{"compound": "monoclinic ordered CdS₀.₂₅Se₀.₂₅Te₀.₅", "space_group": "Pm, no. 6", "method": "HSE06", "calculated widest DOS gap near the Fermi level EF [eV]": 1.089, "calculated energy gap between occupied and unoccupied states [eV]": 1.089}
{"compound": "monoclinic ordered W₀.₂₅Mo₀.₇₅S₁.₅Se₀.₅", "space_group": "Cm, no. 8", "method": "PBE0", "calculated widest DOS gap near the Fermi level EF [eV]": 2.041, "calculated energy gap between occupied and unoccupied states [eV]": 2.041}
{"compound": "tetragonal MgAl₂O₄ (magnesium aluminate)", "space_group": "I4₁/amd, no. 141", "system": "substitutional Na on the Mg site, 1 in 4", "method": "PBE", "calculated widest DOS gap near the Fermi level EF [eV]": 4.558, "calculated energy gap between occupied and unoccupied states [eV]": 0.000}
{"compound": "trigonal ClI₂K₃", "space_group": "P3̄m1, no. 164", "system": "substitutional S on the I site, 1 in 8", "method": "r2SCAN", "calculated widest DOS gap near the Fermi level EF [eV]": 3.802, "calculated energy gap between occupied and unoccupied states [eV]": 0.000}
{"compound": "monoclinic Bi₂MoO₈Ti", "space_group": "C2, no. 5", "method": "HSE06", "calculated widest DOS gap near the Fermi level EF [eV]": 2.829, "calculated energy gap between occupied and unoccupied states [eV]": 2.829}
{"compound": "monoclinic GeLaO₅Y", "space_group": "Pc, no. 7", "method": "PBE", "calculated widest DOS gap near the Fermi level EF [eV]": 3.842, "calculated energy gap between occupied and unoccupied states [eV]": 3.842}
{"compound": "CaCl2-type calcium bromide", "system": "substitutional Se on the Br site, 1 in 16", "method": "HSE06@PBE", "calculated widest DOS gap near the Fermi level EF [eV]": 3.338, "calculated energy gap between occupied and unoccupied states [eV]": 1.976, "net μ_spin per cell [μB]": 1, "highest spin moment of any atom [μB]": 0.350}
{"compound": "ordered Mg₀.₅Cd₀.₅Cl₂", "system": "neutral Cd vacancy in a sheet, 24-atom cell", "method": "HSE03", "remark": "doubtful", "calculated widest DOS gap near the Fermi level EF [eV]": 2.822}